Pt$_3$Se$_5$S [No. 146] | PBE+D3(BJ) | unit-cell edge length a 6.476 Å | c lattice constant 14.39 Å | crystal density 9.648 g/cm^3 | mean nearest-neighbour distance 2.478 Å | mean interlayer spacing ⟨d⟩ 4.797 Å